DFT results

| Compound | Space group | Theory | Result |
|---|---|---|---|
| SrLa2H4O2 | I4/mmm | r2SCAN, averaged at 300 K | average hole effective mass 0.60 m₀ |
| LiMg4Sb3 | R-3m | r2SCAN, averaged at 300 K | average hole effective mass 0.40 m₀ |
| GaZnON | Pmc2<sub>1</sub>, no. 26 | r2SCAN, averaged at 300 K | average hole effective mass 1.01 m₀ |
| RbNbSe2 | P63/mmc | a calculation of effective masses (r2SCAN on HSE06's structure, without spin-orbit coupling) | average hole effective mass 0.54 m₀; DOS effective mass of electrons m<sub>de</sub> 4.07 m₀; lightest principal electron mass 0.68 m₀; maximum directional electron effective mass 0.99 m₀; energy of the next band above the CBM at the same k-point, relative to the CBM 0.45 eV; valence-band DOS effective mass 0.55 m₀ |
| Mn<sub>2</sub>MgAs<sub>2</sub> | P-3m1, no. 164 | r2SCAN, averaged at 300 K | average hole effective mass 0.69 m₀ |
| Y3InSb4O16 | P2 | a calculation of effective masses (r2SCAN on HSE06's structure, without spin-orbit coupling) | average hole effective mass 2.87 m₀; DOS effective mass of electrons m<sub>de</sub> 0.39 m₀; lightest principal electron mass 0.34 m₀; maximum directional electron effective mass 0.44 m₀; energy of the next band above the CBM at the same k-point, relative to the CBM 2.14 eV; valence-band DOS effective mass 3.90 m₀ |
| TaNaO<sub>3</sub> | R3c, no. 161 | r2SCAN+rVV10, averaged at 300 K | average hole effective mass 3.932 m₀ |
| wurtzite BeS | P6<sub>3</sub>mc, no. 186 | a calculation of effective masses (r2SCAN on HSE06's structure, without spin-orbit coupling) | average hole effective mass 0.97 m₀; DOS effective mass of electrons m<sub>de</sub> 0.68 m₀; lightest principal electron mass 0.30 m₀; maximum directional electron effective mass 0.51 m₀; energy of the next band above the CBM at the same k-point, relative to the CBM 5.00 eV; valence-band DOS effective mass 1.57 m₀ |
| NiCdO<sub>2</sub> | Fd-3m, no. 227 | r2SCAN+U, averaged at 300 K | average hole effective mass 0.97 m₀ |
| Cu3NbSe2S2 | Cmm2 | a calculation of effective masses (r2SCAN on HSE06's structure, without spin-orbit coupling) | average hole effective mass 0.94 m₀; DOS effective mass of electrons m<sub>de</sub> 2.16 m₀; lightest principal electron mass 1.07 m₀; maximum directional electron effective mass 1.30 m₀; energy of the next band above the CBM at the same k-point, relative to the CBM 0.74 eV; valence-band DOS effective mass 1.31 m₀ |
| Sc2Ge2O7 | Fd-3m | r2SCAN, averaged at 300 K | average hole effective mass 2.32 m₀ |
| ThSe<sub>2</sub> | Pnma, no. 62 | r2SCAN+rVV10, averaged at 300 K | average hole effective mass 0.55 m₀ |
| Ca2NBr | R-3m | r2SCAN+rVV10, averaged at 300 K | average hole effective mass 5.69 m₀ |
| PaNS | P4/nmm, no. 129 | r2SCAN+D4, averaged at 300 K | average hole effective mass 0.28 m₀ |
| KSnSeCl | Pmn21 | r2SCAN+rVV10, averaged at 300 K | average hole effective mass 0.27 m₀ |
| BiIBr2 | C2/m | r2SCAN+D3, averaged at 300 K | average hole effective mass 1.92 m₀ |
| LiBa2AlS4 | P21/m | r2SCAN+rVV10, averaged at 300 K | average hole effective mass 0.96 m₀ |
| PbCN<sub>2</sub> | Pnma, no. 62 | r2SCAN+rVV10, averaged at 300 K | average hole effective mass 0.90 m₀ |
| Zn2P2S6 | C2/m | r2SCAN, averaged at 300 K | average hole effective mass 0.80 m₀ |
| Cs3AuCN2 | Pmmm | r2SCAN+rVV10, averaged at 300 K | average hole effective mass 7.68 m₀ |
| NaYZnSe3 | Cmcm | r2SCAN+rVV10, averaged at 300 K | average hole effective mass 0.99 m₀ |
| Y2FeN3 | Immm | r2SCAN, averaged at 300 K | average hole effective mass 1.05 m₀ |
| Cd2B2O5 | P-1 | r2SCAN, averaged at 300 K | average hole effective mass 5.01 m₀ |
| I-WCu<sub>2</sub>Se<sub>4</sub> | - | r2SCAN, averaged at 300 K | average hole effective mass 1.10 m₀ |